Simulation summary

free-standing HfO₂ slab (parent phase: monoclinic P21/c, orientation: (010), cation layers: 12), before adsorption by r²SCAN+rVV10 (remark: not checked against measurements) → ECoN in cation layer 1 from the surface (mean of both sides) 5.3, ECoN in cation layer 2 from the surface (mean of both sides) 6.5, ECoN in cation layer 3 from the surface (mean of both sides) 6.6, ECoN in cation layer 4 from the surface (mean of both sides) 6.8, ECoN in cation layer 5 from the surface (mean of both sides) 6.7, ECoN in cation layer 6 from the surface (mean of both sides) 6.8
a free-standing (101) film of 5 cation layers cut from monoclinic (P21/c) Hf0.5Zr0.5O2, Hf and Zr in alternate planes, bare by r²SCAN+rVV10 (remark: not checked against measurements) → effective coordination number CN_eff for cation plane 1, starting from the termination with the higher vacuum level 4.7, effective coordination number CN_eff for cation plane 2, starting from the termination with the higher vacuum level 5.3, effective coordination number CN_eff for cation plane 3, starting from the termination with the higher vacuum level 6.6, effective coordination number CN_eff for cation plane 4, starting from the termination with the higher vacuum level 5.9, effective coordination number CN_eff for cation plane 5, starting from the termination with the higher vacuum level 4.8